Formula  Symmetry  Theory  Result
Mn2Fe2Ni2GaAl  No. 115  r²SCAN  Fe-site V_zz -1.69 ×10²¹ V/m²; EFG asymmetry parameter η at the Fe site 0.88; Ni-site V_zz -0.42 ×10²¹ V/m²; EFG asymmetry parameter η at the Ni site 0.85; Ni quadrupolar coupling constant C_Q (absolute value) 1.63 MHz; maximum nickel nuclear quadrupole resonance (NQR) frequency 0.907 MHz
Rb6AtCl5  C2/m  r2SCAN+rVV10  hole effective mass at 4° from the c* axis 9.4 mₑ; m_h at 4° to [100] 18 mₑ; hole effective mass along b 25 mₑ
Ag2Mg(CO3)2  C2/m  r²SCAN  enthalpy of formation -1.42 eV per atom
orthorhombic MnFeP  Pnma  r²SCAN  average Mn Bader charge 0.85 e; average Fe Bader charge 0.09 e; average P Bader charge -0.94 e
La2SnSi2 (lanthanum tin silicide)  No. 127  r²SCAN  n(Sn 5p) per atom summed over filled states 2.5; occupied Sn 5p band center relative to the Fermi level -2.68 eV; n(Si 3p) per atom summed over filled states 2.8; occupied Si 3p band center relative to the Fermi level -2.61 eV
Mg4Pd5Zn  P4/mmm  r²SCAN  CIE L* 83; a* value 1; CIE b* 10; chroma in the CIE L*a*b* colour space 10
Ca3Ni6SiB2  R-3m  r²SCAN  B-site V_zz -0.27 ×10²¹ V/m²; EFG asymmetry parameter η at the B site 0.00; B quadrupolar coupling constant C_Q (absolute value) 0.268 MHz; maximum boron nuclear quadrupole resonance (NQR) frequency 0.134 MHz
NaLiLu2F8  Cmcm  r²SCAN  E_hull 9 meV/atom; atomisation energy per atom 5.50 eV per atom; crystal density 6.08 g/cc
Mg-Pd-Pt compound Mg5PdPt4  No. 123  r²SCAN  Pd-site V_zz 6.54 ×10²¹ V/m²; EFG asymmetry parameter η at the Pd site 0.00; Pd quadrupolar coupling constant C_Q (absolute value) 104 MHz; maximum palladium nuclear quadrupole resonance (NQR) frequency 31.3 MHz
Pd5AuBi  P4/mmm  r²SCAN  nearest-neighbour Pd–Bi distance 2.75 angstrom; nearest-neighbour Pd–Au distance 2.81 angstrom
Eu2YbTaO6 (europium ytterbium tantalum oxide)  No. 12  r²SCAN  volume 13.8 Å³ per atom
Ti-W-Rh compound Ti3WRh2  No. 123  r²SCAN  unscreened plasma energy of the conduction electrons 4.13 eV; unscreened plasma energy (minimum over polarisation directions) 3.16 eV; lowest plasmon frequency 12.21 eV; Q_LSP (−ε′/ε″) at 633 nm 0.15; solar absorptance of an opaque sample 39 %; daylight transmittance of a 10 nm film 19 %
NaBi(SeO4)2  No. 12  r²SCAN  G 17.6 GPa; Young's modulus (Y) 43.4 GPa; Poisson's ratio 0.23; crystal density 4.61 g/cc; hydrostatic bulk modulus 23.4 GPa; A^U 1.7
Li-Mg-Au-Cd compound Li2Mg3Au2Cd  No. 115  r²SCAN  absorptive part of the interband relative permittivity at 0.5 eV 58; absorptive part of the interband relative permittivity at 0.75 eV 32; absorptive part of the interband relative permittivity at 1 eV 23; absorptive part of the interband relative permittivity at 1.25 eV 12; absorptive part of the interband relative permittivity at 1.5 eV 6.2; absorptive part of the interband relative permittivity at 2 eV 2.8
Ba-Sr-Al compound BaSr3Al8  No. 160  r²SCAN  enthalpy of formation -0.26 eV per atom
NiPd3Sb8 (nickel palladium antimonide)  No. 148  r²SCAN  Ni-site V_zz -2.22 ×10²¹ V/m²; EFG asymmetry parameter η at the Ni site 0.00; Ni quadrupolar coupling constant C_Q (absolute value) 8.69 MHz; maximum nickel nuclear quadrupole resonance (NQR) frequency 4.34 MHz; Pd-site V_zz -2.44 ×10²¹ V/m²; EFG asymmetry parameter η at the Pd site 0.34